{"formula": "orthorhombic Al1 B1 N1 Sb1", "sg": "Pmm2, #25", "case": "at 4.5 GPa", "xc": "PBE+D3(BJ)", "remark": "doubtful: the cells may differ in a second way, such as a distortion that only some of them made, so their differences needn't come from the stated change", "b [Å]": 5.377, "cell length c [Å]": 7.612}